Simulation summary

Calculations on rhombohedral Ta₂MoWC₃ (tantalum molybdenum tungsten carbide) [R3m, rhombohedral] with PBEsol yield a bulk modulus of 313 GPa.
Calculations on monoclinic Hf₂ZrSnSe₂S₆ [Cm, monoclinic] with rVV10 yield a bulk modulus of 36 GPa.
Calculations on trigonal SrInO₆I [P312, trigonal] with PBEsol yield a bulk modulus of 88 GPa.
Calculations on rhombohedral Sc₄S (scandium sulfide) [R3̄m, rhombohedral] with HSE06 yield a bulk modulus of 66 GPa.
With PBEsol, we obtain for orthorhombic AgPtCuAl intermetallic [Pmmm, orthorhombic] a bulk modulus of 171 GPa.
With PET-OMAD-S (machine-learned potential), we obtain for trigonal AuSbAs [P3m1, trigonal] a bulk modulus of 89 GPa.
With HSE06, we obtain for In2Ga2P3Sb [Amm2] a bulk modulus of 67 GPa.
With SevenNet-0 (machine-learned potential), we obtain for Zr2VC [P-6m2] a bulk modulus of 109 GPa.
With PBEsol, we obtain for Ag4SiGeS6 [Cm] (remark: doubtful: it relaxed to a cell whose proportions differ from the given one's by over 8%) a bulk modulus of 64 GPa.
Calculations on tetragonal Fr₂PIBr₄ [I4mm, tetragonal] with PBE0 yield a bulk modulus of 8 GPa.
Calculations on Sc2B3N5 [Imm2] with PBEsol yield a bulk modulus of 260 GPa.
With MACE-MPA-0 (machine-learned potential), we obtain for Zr2InS4 [P2/m] a bulk modulus of 27 GPa.